Computed values

PuCl3, sheet by PET-OMat-S (machine-learned potential) => lowest q = 0 optical phonon frequency ν_opt (minus sign if imaginary) 43.24 cm-1
Nb11V (Cmmm) by PET-OMat-S (machine-learned potential) => lowest q = 0 optical phonon frequency ν_opt (minus sign if imaginary) 99.48 cm-1
GaInSc₂O₆ (R3) by DFT (PBEsol) => lowest q = 0 optical phonon frequency ν_opt (minus sign if imaginary) 149.2 cm-1, ⟨ε∞⟩ 4.744, n∞ (orientational average) 2.178, birefringence Δn (ne − no) -0.059
TaLiO₃ (P4/mbm) by DFT (PBEsol) => lowest q = 0 optical phonon frequency ν_opt (minus sign if imaginary) -194.6 cm-1, ⟨ε∞⟩ 5.463, n∞ (orientational average) 2.337, birefringence Δn (ne − no) 0.001 [experimental value: TaLiO3 (R3c): electronic permittivity 4.73 (single crystal, at 500 nm, in the basal plane, square of index near 500 nm, not long-wavelength limit), refractive index 2.18 (single crystal, at 633 nm, listed as n0), size of the birefringence 0.002 (stoichiometric, negative sign)]
PdSi₂ (I4/mmm) by DFT (PBEsol) => lowest q = 0 optical phonon frequency ν_opt (minus sign if imaginary) 118.2 cm-1
WZn6 (Fm-3m) by DFT (PBEsol) => lowest q = 0 optical phonon frequency ν_opt (minus sign if imaginary) 79.63 cm-1
CdSiF₆ (R3̄) by WC => lowest q = 0 optical phonon frequency ν_opt (minus sign if imaginary) 123.4 cm-1
PtTa (Pmma) by DFT (PBEsol) => lowest q = 0 optical phonon frequency ν_opt (minus sign if imaginary) 69.34 cm-1
NbLaB₄ (P6/mmm) by PET-OMat-S (machine-learned potential) => lowest q = 0 optical phonon frequency ν_opt (minus sign if imaginary) 150.6 cm-1
AlPt₂Lu (Fm3̄m) by PET-OMAD-S (machine-learned potential) => lowest q = 0 optical phonon frequency ν_opt (minus sign if imaginary) 58.07 cm-1
MgCdC2N4 (R-3m) by DFT (PBEsol) => lowest q = 0 optical phonon frequency ν_opt (minus sign if imaginary) 38.10 cm-1, ⟨ε∞⟩ 3.925, n∞ (orientational average) 1.981, birefringence Δn (ne − no) 0.631
Na2CdGeO4 (I-4) by DFT (PBEsol) => lowest q = 0 optical phonon frequency ν_opt (minus sign if imaginary) 123.7 cm-1, ⟨ε∞⟩ 3.277, n∞ (orientational average) 1.810, birefringence Δn (ne − no) 0.061